DFT results

rVV10 gives Ge2Bi2S5 in P-3m1 an arithmetic mean of the Voigt and Reuss shear moduli of 27.24 GPa, a VRH-averaged elastic modulus E of 67.66 GPa, a second-order elastic constant C11 of 99.50 GPa, a second-order elastic constant C12 of 26.94 GPa and a second-order elastic constant C13 of 25.55 GPa.
HSE12 predicts that La2AsTe in R-3m has a mean density of states in a window of roughly ±0.2 eV centred on EF of 0.341 states/eV per atom and an avg. Fermi velocity vF of 7.034 10⁵ m/s.
PBEsol gives luzonite Al0.25Ga0.75As in P-43m an atomic volume of 23 Å³/atom.
r2SCAN+rVV10 predicts that C40 niobium disilicide in P6222 (remark: doubtful: it includes the strain energy of another functional's geometry) has a formation energy from the elements of -0.5 eV atom⁻¹. In the lab, it shows a formation enthalpy of -138.2 kJ/mol.
r2SCAN gives the InSnY (11-20) surface in P3m1 (4.6 Å slab) a surface formation energy of 0.7 J m⁻².
r2SCAN gives the indium monobismuthide (010) surface in Pmmn (16.9 Å slab) (remark: doubtful: it includes the strain energy of another functional's geometry) a surface formation energy of 0.4 J m⁻².
HSE06 gives the half-Heusler HfPbPt (110) surface in F-43m (6.8 Å slab) (remark: doubtful: it includes the strain energy of another functional's geometry) a surface formation energy of 1.7 J m⁻².
BEEF-vdW gives the (110) surface of inverse Heusler Fe2CoSi in F-43m (3.9 Å film) a mean density of states in a window of roughly ±0.2 eV centred on EF of 0.975 states/eV per atom, a DOS spin polarization near EF of -34.62 % and a largest on-site spin moment of 2.668 μ_B.
r2SCAN predicts that a Ta atom occupying a W lattice site in CN3NbW3 in P-6m2 (1-in-9 replacement) has a mean density of states in a window of roughly ±0.4 eV centred on EF of 0.315 states/eV per atom.
HSE06 predicts that the (100) surface of Li2AgAsS4 in I-42m (11.1 Å film) has an E_vac − E_VBM of 6.7 eV.
HSE06 predicts that Ge4Si4Ti3V in C2 has a mean density of states in a window of roughly ±0.4 eV centred on EF of 0.245 states/eV per atom.
HISS+SOC predicts that the CdSTe2Zn2 (010) surface in Imm2 (12.8 Å slab) has a theoretical electronic band gap of 2.1 eV.